DFT results

Cd₂Hg₂SeS₂Te (Pm) (-1% uniaxial strain along [010]) was studied in DFT (r2SCAN), where its atomic volume equals 28.7 A^3/atom.
Within HISS, BaSbO₃ (R3̄) is found to have an atomic volume of 15.0 A^3/atom.
Within PET-OMAD-S (machine-learned potential), SnGeO4 (I-4m2) (at 20 GPa) is found to have an atomic volume of 11.0 A^3/atom.
RbHgGaF6 (P312) was studied in HISS+SOC, where its atomic volume equals 18.3 A^3/atom.
InAl₂B₂As₅ (Imm2) was studied in DFT (r2SCAN), where its atomic volume equals 19.7 A^3/atom.
RbY₂InS₄ (P6̄m2) was studied in PET-OMAD-S (machine-learned potential), where its atomic volume equals 25.5 A^3/atom.
Within SCAN+rVV10, Cs₂AcLaS₃O (Pm) is found to have an atomic volume of 31.2 A^3/atom.
Within vdW-DF3-opt2, Ca₂AuP (Fm3̄m) is found to have an atomic volume of 22.2 A^3/atom.
GaAlN₂ (P4/mmm) (at 3 GPa) was studied in DFT (PBEsol), where its atomic volume equals 8.8 A^3/atom.
TiReSSe₃ (P3m1) was studied in r²SCAN+rVV10, where its atomic volume equals 20.6 A^3/atom.
RbCsMgBr4 (I4mm) was studied in PET-OMat-S (machine-learned potential), where its atomic volume equals 37.2 A^3/atom.
PrAgGa₂Al (I4̄m2) was studied in DFT (r2SCAN), where its atomic volume equals 20.1 A^3/atom.